[Tersoff (force field)] ordered Ge0.4Si0.6 [R3m], +1.2% shear strain between [11-20] and [0001]: strain energy per atom = 0.472 meV/atom, shear stress = 0.600 GPa
[PBEsol] ordered In0.75Ga0.25Te [I422], +0.75% biaxial strain in the (001) plane: strain energy per atom = 0.477 meV/atom, average in-plane stress (tensile positive) = 0.375 GPa
[r²SCAN] monoclinic zirconia [P21/c], +2% uniaxial strain along [010] (remark: doubtful: it includes the strain energy of another functional's geometry): strain energy per atom = 2.441 meV/atom
[rigid-ion Morse (force field)] MgGeO3 [C2/m], +2% biaxial strain in the (001) plane: strain energy per atom = 6.936 meV/atom, average in-plane stress (tensile positive) = 4.883 GPa
[LAK] LiGaO2 [P4/mmm], -1.6% uniaxial strain along [001]: strain energy per atom = 5.023 meV/atom, tension-positive uniaxial stress = -7.806 GPa
[LDA] BiTeI (bismuth telluroiodide), two-dimensional structure, -0.75% biaxial strain in its plane: strain energy per atom = 0.755 meV/atom, average in-plane stress (tensile positive) = -0.315 N/m
[SevenNet-l3i5 (machine-learned potential)] NbTa3TiC5 [R3m], +2.25% biaxial strain in the (10-10) plane: strain energy per atom = 17.42 meV/atom, average in-plane stress (tensile positive) = 10.99 GPa
[PET-OMat-S (machine-learned potential)] A15 triniobium aluminide, -0.5% biaxial strain in the (110) plane: strain energy per atom = 0.394 meV/atom, average in-plane stress (tensile positive) = -0.765 GPa
[MEAM (force field)] L12 AlPt3, -0.8% biaxial strain in the (001) plane: strain energy per atom = 1.646 meV/atom, average in-plane stress (tensile positive) = -2.325 GPa
[MACE-MPA-0 (machine-learned potential)] BaReO3 [Pm-3m], +1.5% biaxial strain in the (111) plane, other dimensions held: strain energy per atom = 6.745 meV/atom, average in-plane stress (tensile positive) = 5.172 GPa
[PBEsol] Cd2AsCl [P3m1], +2% uniaxial strain along [0001]: strain energy per atom = 0.550 meV/atom, tension-positive uniaxial stress = 0.490 GPa
[SevenNet-l3i5 (machine-learned potential)] FeWN2 [P-6m2], +2.25% shear strain between [11-20] and [0001]: strain energy per atom = 0.481 meV/atom, shear stress = 0.659 GPa
[PET-MAD-S 1.6 (machine-learned potential)] InZr2C MAX phase [P63/mmc], +2% biaxial strain in the (0001) plane, other dimensions held: strain energy per atom = 12.87 meV/atom, average in-plane stress (tensile positive) = 5.404 GPa
[GFN1-xTB (tight binding)] Ni4CoSi10 [R-3m], +2.4% biaxial strain in the (0001) plane: strain energy per atom = 7.396 meV/atom, average in-plane stress (tensile positive) = 3.210 GPa
[Tersoff (force field)] wurtzite SiGe [P63mc], -1.2% uniaxial strain along [11-20]: strain energy per atom = 1.396 meV/atom, tension-positive uniaxial stress = -1.745 GPa
[PET-OMat-S (machine-learned potential)] Sr2HfTaO6 [P4/mmm], +6.75% shear strain between [001] and [110]: strain energy per atom = 11.52 meV/atom, shear stress = 4.079 GPa